When the Mo-Pd compound MoPd<sub>4</sub> in I4/m, tetragonal (+3% (001) biaxial strain, out-of-plane dimension fixed) is calculated with r2SCAN meta-GGA, the average nearest-neighbor distance ⟨d<sub>NN</sub>⟩ is 2.758 Å, the shortest Pd–X distance (X in the first shell) is 2.758 Å and the maximum distance from Pd to its first-shell neighbors is 2.965 Å.
We ran r2SCAN meta-GGA on ordered Cs<sub>0.25</sub>Rb<sub>0.25</sub>Li<sub>0.5</sub>Br in Imm2, orthorhombic (+1.2% shear deformation between [100] and [010]) and found that its average nearest-neighbor distance ⟨d<sub>NN</sub>⟩ is 2.780 Å, its shortest Li–X distance (X in the first shell) is 2.478 Å and its maximum distance from Li to its first-shell neighbors is 2.612 Å.
We ran r2SCAN meta-GGA on the Mg-Ti-Rh-Zn compound MgTiRh<sub>4</sub>Zn<sub>2</sub> in P4/mmm, tetragonal (+3.6% shear deformation between [100] and [001]) and found that its average nearest-neighbor distance ⟨d<sub>NN</sub>⟩ is 2.567 Å, its shortest Ti–X distance (X in the first shell) is 2.556 Å and its maximum distance from Ti to its first-shell neighbors is 2.653 Å.
We ran r2SCAN meta-GGA on InScN2 in Pmc21 (on the lattice of InGaN2) and found that its average nearest-neighbor distance ⟨d<sub>NN</sub>⟩ is 2.038 Å and its avg. NN distance at the Sc site (4 neighbors) is 2.028 Å.
We ran DFT (PBEsol) on FeB in Pnma (spins up-up-down-down) and found that its average nearest-neighbor distance ⟨d<sub>NN</sub>⟩ is 1.955 Å.
When Ga<sub>7</sub>AsSb<sub>6</sub> in I-4m2, tetragonal (fixed In<sub>7</sub>AsSb<sub>6</sub> cell) is calculated with r2SCAN meta-GGA, the average nearest-neighbor distance ⟨d<sub>NN</sub>⟩ is 2.805 Å and the avg. NN distance at the Ga site (4 neighbors) is 2.812 Å.
We ran DFT (PBEsol) on fcc Co (uniaxial ε_[001] = -3%, ε<sub>⊥</sub> = 0) and found that its average nearest-neighbor distance ⟨d<sub>NN</sub>⟩ is 2.417 Å, its shortest Co–X distance (X in the first shell) is 2.417 Å and its maximum distance from Co to its first-shell neighbors is 2.454 Å.
We ran r2SCAN meta-GGA on RuCuAl3 in I4mm (+4.5% shear strain between [110] and [001]) and found that its average nearest-neighbor distance ⟨d<sub>NN</sub>⟩ is 2.511 Å, its shortest Ru–X distance (X in the first shell) is 2.511 Å and its maximum distance from Ru to its first-shell neighbors is 3.123 Å.
We ran r2SCAN meta-GGA on the La-Pt-Ag compound La<sub>2</sub>Pt<sub>3</sub>Ag<sub>3</sub> in Amm2, orthorhombic (fixed La<sub>2</sub>Pt<sub>3</sub>Hg<sub>3</sub> cell) and found that its average nearest-neighbor distance ⟨d<sub>NN</sub>⟩ is 2.901 Å and its mean first-shell distance at the Ag site is 3.011 Å.
We ran DFT (PBEsol) on hexagonal Gd2O3 in P-3m1 (+3.6% shear strain between [11-20] and [1-100]) and found that its average nearest-neighbor distance ⟨d<sub>NN</sub>⟩ is 2.290 Å, its shortest O–X distance (X in the first shell) is 2.229 Å and its maximum distance from O to its first-shell neighbors is 2.628 Å.
We ran r2SCAN meta-GGA on ZrAu4 in I4/m (+2% biaxial strain in the (001) plane, other dimensions held) and found that its average nearest-neighbor distance ⟨d<sub>NN</sub>⟩ is 2.904 Å, its shortest Au–X distance (X in the first shell) is 2.893 Å and its maximum distance from Au to its first-shell neighbors is 3.122 Å.
We ran DFT (PBEsol) on NiAg6 in R-3m (on the lattice of PdAg6) and found that its average nearest-neighbor distance ⟨d<sub>NN</sub>⟩ is 2.709 Å and its avg. NN distance at the Ni site (8 neighbors) is 2.746 Å.